Simulation summary

We ran LC-ωPBE-D3(BJ)/SMD//B3LYP-D4 with no outer waters and a literature proton hydration energy on the acid dissociation [MnO₃(OH)]⁻ ⇌ [MnO₄]²⁻ + H⁺ in aqueous solution (remark: the same calculation in ωB97M-V/SMD missed its lab check; the method's mean absolute error on like measurements is 4.1 log units) and found that its pKa (25 °C) is 14.2.
We ran r2SCAN on a neutral V vacancy in VSi2 (P6222) (removed V referred to the pure element) (remark: not checked against measurements) and found that its formation enthalpy is 3.30 eV.
We ran r2SCAN + Boltzmann transport with a constant mean free path on CaZn₂Ge₂ (No. 139) (geometry optimized at the r²SCAN level) (remark: this method missed its lab check; the bands' parts of the mean Hall coefficient nearly cancel, so unequal scattering could change even its sign) and found that its effective carrier density derived from the magnitude of the averaged Hall coefficient at 295 K is 5.72 ×10²² cm⁻³ and its Hall mobility at 295 K divided by the mean free path in nm is 0.458 cm²/Vs.
We ran RPBE-D3//r2SCAN+rVV10 on NH₃ on a fluorinated rutile SnO₂(110) slab with 4.7 terminal and 4.7 bridging F per square nanometre (molecular adsorption, coverage 0.78 nm⁻²) (remark: not checked against measurements; depends on the slab's thickness) and found that its E_ads (negative for stable adsorption) is -0.89 eV.
When a Be-for-Ga substitution in monoclinic Ga₂O₃ (4i Wyckoff site, 4 O neighbours, mean distance 1.85 Å, chemical potentials set to the elemental phases) is calculated with rev-vdW-DF2 with HSE06 band edges (remark: not checked against measurements), the formation energy with the Fermi level at midgap is -0.20 eV and the favoured charge state with the Fermi energy at the middle of the band gap is -1 e.
When a single Sb adatom on bare θ-TaN(0001), ending in Ta is calculated with transition-state theory on r2SCAN+rVV10 with rev-vdW-DF2's prefactor (remark: this method missed its lab check on barriers; the slab's magnetism may be an artefact), the k_hop per path along the easiest direction (T = 25 °C) is 25000 s⁻¹, the k_hop per path along the easiest direction (T = 100 °C) is 1e+06 s⁻¹, the k_hop per path along the easiest direction (T = 250 °C) is 6.6e+07 s⁻¹ and the k_hop per path along the easiest direction (T = 400 °C) is 6.7e+08 s⁻¹.
We ran r2SCAN + dilute-defect thermodynamics with r2SCAN vibrations on Si_Co–Co_i defect pair in CoSi₂ (No. 225) (lowest-energy structure identified) (remark: not checked against measurements; the vibrations may not be converged with the k-points) and found that its log₁₀ of the thermal-equilibrium defect concentration per lattice site at 400 °C at exact stoichiometry is -12.4, its log10 of the equilibrium defect concentration per lattice site at 400 °C with 0.2 at.% excess Co is -14.4 and its log10 of the equilibrium defect concentration per lattice site at 400 °C with 0.2 at.% excess Si is -11.1.
When Si_Hf-V_Hf pair in HfSi (No. 62) is calculated with r2SCAN + transition-state theory with r2SCAN vibrations (remark: this method missed its lab check on diffusion in compounds; a lower path may exist), the log10 of the defect diffusion coefficient along the b axis in cm²/s at 300 °C is -27.1.
We ran LAK on r2SCAN geometries on an In atom (bonded to 6 O; 3.76 Å from the defect) at an O vacancy (charge +2; the missing O was bonded to 3 In and 1 Zn; nearest metals In at 2.5 Å, In at 2.5 Å, In at 2.6 Å, Zn at 2.7 Å and In at 3.3 Å) in amorphous In-Ga-Zn oxide (In:Ga:Zn = 10:1:1) (remark: such values missed their lab check, which had only other elements; a learned potential made the glass) and found that its ¹¹⁵In quadrupolar coupling constant C_Q is -231 MHz.
When a surface Si atom (bonded to 3 O, and to O of the adsorbate; 1.5 Å below the adsorbate-free surface's top heavy atom) beside reacted BuPO3H2 (split into C4H10O3P (on Si) and H (on O)) on dried amorphous SiO₂ substrate with exposed, strained silicon sites and 1.4 × 10¹⁴ free OH groups per cm² (coverage 0.69 × 10¹⁴ cm⁻²) is calculated with HSE06 ΔSCF on r2SCAN+rVV10 geometries (remark: its lab check passed, but had no case like this; one small patch, and a learned potential made the glass; the surface is metastable, as it has a lower form; other products may be lower), the BE(Si 2p3/2) relative to E_vac of the surface prior to adsorption (single-line experimental calibration) is 109.21 eV and the Si 2p3/2 relative binding energy (substrate line set to zero) is 0.36 eV.
When a Si dangling bond (backed by three Si, a centre of the Pb family) (charge +1; 1.0 Å into the Si from the interface; nearest its centre are Si at 0.0 Å, Si at 2.3 Å and Si at 2.3 Å) in a stack of SiO₂-on-silicon system with (110) substrate orientation is calculated with PBEsol on HSE06 geometries (remark: atoms' shifts narrowly missed their lab check; one small model of the interface), the defect-induced initial-state Si 2p CLS of a single atom at 4.0 Å from the centre of the defect is 0.39 eV and the defect-induced initial-state Si 2p CLS of a single atom at 4.1 Å from the centre of the defect is 0.35 eV.
We ran LDA on the tetragonal P42/nmc phase of HfO₂ with Sn on 6.25% of the cation sublattice and charge-uncompensated vacancies on 3.12% of the O sublattice (0 GPa, Hf₃₀Sn₂O₆₂ quasirandom supercell, single configuration) (remark: the same calculation in r2SCAN+rVV10 missed its lab check) and found that its energy above the polar orthorhombic phase (Pca2_1) is 40.1 meV per formula unit.
We ran r2SCAN on Pd₃Te₂ (No. 63) (structure optimized with r2SCAN, axes chosen so that b > c > a) and found that its mean Fermi velocity vF is 6.13 ×10⁵ m/s.
When single W atom on freestanding 1H-WS₂ monolayer with one S vacancy in the top S layer (transition state for permeation through the layer) is calculated with r2SCAN+rVV10, the energy required to deform the sheet is 7.56 eV.
When a missing O atom adjacent to a H interstitial defect in InGaZnO₄ (No. 10) (Ga and Zn ordered in rows, charge +1, Cs symmetry, local vibrational mode: the 2nd highest of 3) is calculated with HSE06 at r2SCAN's lattice, the harmonic frequency calculated in the 84-atom host supercell with one k-point is 902 cm⁻¹.
When the gas-phase dissociative ionization e⁻ + ZrCl2(OEt) → ZrCl2 + OEt⁺ (rearranged) + 2 e⁻ is calculated with CCSD(T)//ωB97X-D3(BJ) (remark: not checked against measurements), the Eth (thermochemical, 0 K) is 11.74 eV.
When the reaction HfCl₂(NH₂)₂⁺(g) → HfCl(NH₂)₂(g) + Cl⁺(g) is calculated with ωB97M-V//ωB97X-D3(BJ) (remark: not checked against measurements), the ΔE of dissociation at 0 K is 9.16 eV.
When an F atom (bonded to W; F-W 1.95 Å; one of 2 alike) of intact adsorbed WF6 on bare C54-TiSi2(001) (coverage 0.64 per nm²) is calculated with r2SCAN+rVV10 (remark: the thin slab distorts; the surface is metastable, as it has a lower form; at best metastable, as a reacted form is lower), the height z (z = 0 at the top heavy atom of the adsorbate-free surface) is 2.4 Å.
We ran r2SCAN on a Si-for-Ru substitution in Ru₂Al₃ (No. 139) (remark: not checked against measurements) and found that its defect formation energy relative to the lowest-energy Si site at the Ru-rich limit where a native defect becomes spontaneous is 4.50 eV, its defect formation energy relative to the lowest-energy Si site at the Al-rich limit where a native defect becomes spontaneous is 0.95 eV and its defect formation energy relative to the lowest-energy Si site, with chemical potentials halfway between their extremes is 2.72 eV.
We ran RPBE + defect scattering theory on antisite Mo on the Al sublattice in Mo₃Al (No. 223) (remark: not checked against measurements) and found that its specific residual resistivity (dilute limit) is 41.2 μΩ cm per at.%.
When the dissociation of BOC(CF₃)(CHC(CF₃)(O))* into hfac* and B* on Ir(211) (hfac: hexafluoroacetylacetonate) is calculated with harmonic transition-state theory on r2SCAN+rVV10//rev-vdW-DF2 (remark: the same calculation in rev-vdW-DF2 missed its lab check on barriers), the lg(k_fwd/s⁻¹) at 200 °C is 1.9, the lg(k_fwd/s⁻¹) at 300 °C is 3.8, the lg(k_fwd/s⁻¹) at 400 °C is 5.2 and the log10 kb (s⁻¹ per site, unit coverages) at 300 °C is 5.9.
When an N vacancy near the Si₃N₄/polar-GaN interfaces (5.3 Å into amorphous Si₃N₄ from interface 2 (N face, (0001̄), of GaN), site bonded to 3 Si, EF at the GaN VBM, relative to N₂ molecules) is calculated with HSE06 (remark: one site in one model; includes a wider rearrangement of the stack; the defect moves or rebonds away from this site; not checked against measurements), the defect formation energy E_f for q = +1 is 0.80 eV.
We ran RPBE//rev-vdW-DF2 on the dissociation of adsorbed CH₃CHOH into adsorbed CH₃CHO and H on Ru(0001) (remark: not checked against measurements) and found that its reaction energy at infinite separation of the adsorbed species is -0.43 eV.
When a surface Al atom (bonded to 5 O; 1.4 Å below the adsorbate-free surface's top heavy atom) beside the adsorbed product of the step OH* + EtSH → SEt* + H2O on hydroxylated (0001) surface of α-Al₂O₃ with a bridging OH density of 15.3 nm⁻² (coverage 0.73 × 10¹⁴ cm⁻²) is calculated with HSE06 ΔSCF on r2SCAN+rVV10 geometries (remark: its lab check passed, but had no case like this; its calibration, in a metal, may not carry over; the product may have lower forms), the BE(Al 2p3/2) relative to E_vac of the surface prior to adsorption (single-line experimental calibration) is 77.87 eV.
When the gas-phase dissociative ionization e⁻ + Ir(EtCp)(C2H4) → Ir(C2H4)⁺ + EtCp + 2 e⁻ is calculated with B2GP-PLYP-D3(BJ)//ωB97X-D3(BJ) (remark: not checked against measurements), the Eth (thermochemical, 0 K) is 11.85 eV.
We ran PBEsol on rescaled r2SCAN geometries on an extra N atom in amorphous W2N (mean over cells, without zero-point energy) (remark: not checked against measurements; the glass itself settled at a saddle, which makes this unsure; leaves out a cell with no converged saddle; exchange with the host's own atoms wasn't searched, and may be easier; for H in metallic glasses such barriers are mostly above the measured ones; a learned potential made the glass) and found that its activation energy of permeability (per atom, from N₂ gas) is 0.87 eV.
We ran B2GP-PLYP-D3(BJ)//ωB97X-D3(BJ) on the gas-phase dissociative electron attachment e⁻ + SnCl3(OSiMe3) → SnCl2(OSiMe3)⁻ + Cl (remark: not checked against measurements) and found that its Eth (thermochemical, 0 K) is -0.40 eV.
When the gas-phase dissociation GeMe3(OSiH3)⁺ → GeMe3⁺ + SiH3O is calculated with ωB97M-V//ωB97X-D3(BJ) (remark: not checked against measurements), the ΔE of dissociation at 0 K is 1.81 eV.
When a free pair of neutral arsenic and cadmium atoms (sign convention: + for a positive Cd end, state: lowest found) is calculated with scalar-relativistic r2SCAN, the μ(R = 0.7 Å) is -1.83 D, the μ(R = 0.8 Å) is -1.54 D, the μ(R = 0.9 Å) is -0.52 D, the μ(R = 1 Å) is 0.25 D, the μ(R = 1.1 Å) is -0.33 D and the μ(R = 1.2 Å) is 0.22 D.
We ran transition-state theory on rev-vdW-DF2//r2SCAN+rVV10 on the reaction triazole → C2H3N3* (with its ring open; triazole = 1,2,4-triazole) on bare Mo(110) (1.12 nm² cell, gas at 10 Pa) (remark: this method missed its lab check on sticking probabilities) and found that its Arrhenius activation energy Ea with the adsorbed state as initial state, T = 250 °C is 0.23 eV, its log10 of the surface reaction rate constant relative to the adsorbed state, k in s⁻¹, T = 250 °C is 11.0, its lg(k_rev/s⁻¹), T = 250 °C is -8.3 and its log10 of the reaction probability per impingement at T = 250 °C is 0.0.
We ran transition-state theory on HSE06-D3(BJ)//r2SCAN+rVV10 with a ωB97M-V cluster correction on the reaction H* + H* → H2(g) (recombinative desorption) at the two atoms of one dimer (Si-H and Si-H) on hydrogen-terminated Si(001)-2×1 surface with one carbon atom just beneath the reaction site (surface cell area 2.36 nm²) (remark: r2SCAN+rVV10 missed its lab check on barriers) and found that its log k (base 10, s⁻¹), 400 °C is -7.4, its log k (base 10, s⁻¹), 600 °C is -2.6, its log k (base 10, s⁻¹), 800 °C is 0.4 and its log k (base 10, s⁻¹), 1000 °C is 2.5.
When an unsupported (011) nanosheet comprising 8 cationic layers of orthorhombic Pca21-Hf₀.₅Zr₀.₅O₂ (c-axis polarization, alternating hafnium and zirconium planes, uptake of 2 H₂O per face, negative face gaining 1 H⁺ from the positive face, both per 37 Å² cell) is calculated with r2SCAN+rVV10 (remark: not checked against measurements), the average bond length of H₂O coordinated to 1 cation on the negatively polarized surface is 2.29 Å and the Bader charge averaged over H₂O species bonded to 1 cation at the surface with negative bound charge is 0.03 e.